Compound	Symmetry	System	Theory	Remark	Result
PtSi	Pnma	free-standing 1.12 nm thick (100) film, 16 atomic layers, both faces Si-terminated and cut 0.96 Å above the next Pt layer, 300 K, current along [010], by projection on atomic spheres	r²SCAN	-	proportion of the total ballistic conductance G_bal in atomic plane 1 from the top (a plane of silicon) 4.5 %; proportion of the total ballistic conductance G_bal in atomic plane 2 from the top (a plane of platinum) 11.4 %; proportion of the total ballistic conductance G_bal in atomic plane 3 from the top (a plane of platinum) 10.7 %; proportion of the total ballistic conductance G_bal in atomic plane 4 from the top (a plane of silicon) 2.8 %; proportion of the total ballistic conductance G_bal in atomic plane 5 from the top (a plane of silicon) 2.7 %; proportion of the total ballistic conductance G_bal in atomic plane 6 from the top (a plane of platinum) 8.9 %
one N atom replacing one O atom in a-InGaZnO4 at a reduced density of 5.53 g/cm³	-	-	r²SCAN	a learned potential made the glass; not checked against measurements, and a related check on crystals missed	std. dev. of the charge-state transition level ε(+1/-1) over sites 0.23 eV; std. dev. among sites of the +1/-1 transition energy level w.r.t. the VBM 0.27 eV
decomposition of chemisorbed or physisorbed CH2CC to surface-bound CHCC and H on Co/Si-terminated CoSi(100)	-	-	r2SCAN+rVV10//rev-vdW-DF2	not checked against measurements; the slab's lower magnetic state isn't used	reaction energy for separately adsorbed reactants and products 0.23 eV
the Σ33 (225)[1-10] symmetric tilt grain boundary in CsCl-type RuAl	-	-	RPBE	not checked against measurements; a lower structure may exist	work of separation per unit area 3.74 J/m2